Computed values

HSE06 predicts that ReO6As (P-1, no. 2) has a calculated energy gap of 4.3 eV.